Simulation summary

* silicon (Si), complex of substitutional germanium and a single vacancy, charge +1, spin 1/2, about Cs symmetry, nucleus: Si with 3 Si at 2.34 to 2.37 Å and 1 Ge at 2.40 Å, 5.99 Å from the atom with the most spin: DD-PBE0 on HSE06 geometries (remark: sensitive to the k-mesh) Voronoi atomic spin population ρ 0.030 electrons